First-principles data

Compound, Case, Method, Remark, Quadrupole coupling C_Q of ¹⁷O [MHz]
amorphous InGaZnO4 with a low mass density of 4.75 g cm⁻³, "O atom (bonded to 1 In and 2 Zn; 3.21 Å from the defect) at an O vacancy (charge 0; the missing O was bonded to 3 In; nearest metals In at 1.9 Å, In at 2.0 Å, In at 3.0 Å, Zn at 3.3 Å and In at 3.6 Å)", LAK on r²SCAN geometries, such values missed their lab check; a learned potential made the glass, 5.60